| Compound | Case | Functional | Remark | Result |
|---|---|---|---|---|
| protonolysis reaction SiH2Cl2(g) + CH3OH(g) → SiHCl2OCH3(g) + H2(g) | - | ωB97X-D3(BJ) | - | bond length r(Si–H) (reactant 1, reacting bond) 1.47 Å; Mayer bond order in reactant 1 of the Si–H bond involved in the reaction 0.94; Hirshfeld charge of Si in the first reactant 0.35 e; R_H–O (reacting bond in reactant 2) 0.96 Å; H-O Mayer BO (reacting bond, reactant 2) 0.98 |
| intermediate in the aqueous cleavage of the Si-H bond of Si(OSiH3)3-H (a cluster model of silicon's native oxide) by F⁻ with NH4⁺ | 3 further explicit waters, etchant at 1 mol/L, its parts already together, associative path; at this point: adduct | B3LYP-D4/C-PCM | - | Si–H(leaving group) distance 1.476 Å; Si-F bond length (entering group) 1.799 Å; angle between the newly formed bond and the leaving-group bond 87 deg |
| transition structure for formation of RhCl(CO)4 and SiH3Cl via gas-phase ligand exchange of RhH(CO)4 with SiH2Cl2 | on the singlet surface | ωB97X-D3(BJ) | - | Si···H separation in the nascent bond 1.49 Å; Mayer bond order of the forming Si-H bond 0.81 |
| second transition state in the aqueous oxidation of the Si-H bond of Si(BH3⁻)(SiH3)(OH)-H (a cluster model of silicon with boron) by HO2⁻ | 3 further explicit waters, etchant at 1 mol/L, multistep oxidation; at this point: H-O forms, Si-H breaks, O-O breaks and H transfer | B3LYP-D4/C-PCM | continuum solvation is poor at so high a charge | Si–H(leaving group) distance 1.627 Å; magnitude of the imaginary wavenumber 572 cm-1 |
| the transition state of the gas-phase ligand exchange SiHCl3 + SiH2I2 → SiCl3I + SiH3I | singlet path | ωB97X-D3(BJ) | - | breaking Si–H bond length 1.60 Å; Mayer bond order of the scissile silicon–hydrogen bond 0.49; breaking Si–I bond length 2.74 Å; Mayer bond order of the scissile silicon–iodine bond 0.65; Si···I separation in the nascent bond 2.74 Å; Mayer bond order of the forming Si-I bond 0.65 |
| gaseous SiH(OEt)⁻ | doublet, anion of: ethoxohydridosilicon | ωB97X-D3(BJ) | - | distance from the silicon centre to a ligand hydrogen atom 1.563 Å; interatomic distance d(Si-O) 1.743 Å; H-Si-O bond angle 96 deg |
| first transition state in the aqueous cleavage of the Si-H bond of SiH-H on an edge of a ten-atom cage cut from silicon and capped with H, as on a (100) face (a cluster model of silicon) by HF | 3 further explicit waters, etchant at 1 mol/L, associative path; at this point: Si-F forms and 2 H transfers | B3LYP-D4/C-PCM | - | Si–H(leaving group) distance 1.490 Å; magnitude of the imaginary wavenumber 447 cm-1; interatomic distance r(Si-F) for the developing bond 1.920 Å; ∠(forming bond, bond to LG) 86 deg |
| second transition state in the aqueous cleavage of the Si-H bond of SiH(SiH3)2-H (a cluster model of silicon) by OH⁻ | 4 further explicit waters, etchant at 1 mol/L, associative path; at this point: Si-H breaks | B3LYP-D4/C-PCM | - | Si–H(leaving group) distance 2.272 Å; magnitude of the imaginary wavenumber 70 cm-1 |